With r²SCAN ΔSCF on r²SCAN+rVV10 geometries, we obtain for a B atom (in B2H5; bonded to 3 H and B, and to 2 Pd of the surface; one of 2 alike) of reacted B2H6 (split into B2H5 (on Pd) and H (on Pd)) on bare Pd(111) (coverage 0.95 per nm²) (remark: its lab check passed, but had no case like this; other products may be lower) a B 1s core-level binding energy relative to E_F (calibrated against one experimental peak) of 188.70 eV.
Calculations on a B atom (bonded to 3 Cl, and to O of the surface) of intact adsorbed BCl3 on amorphous Si2N2O with surface densities of 1.7 NH2, 3.4 OH and 3.4 NH per nm² (coverage = 0.85/nm2) with r²SCAN ΔSCF on r²SCAN+rVV10 geometries (remark: its lab check passed, but had no case like this; one small patch, and a learned potential made the glass; the surface is metastable, as it has a lower form; a bond of the surface opens) yield a binding energy E_b of the boron 1s level with respect to the vacuum level of the surface without adsorbates (calibrated to one measured line) of 197.17 eV.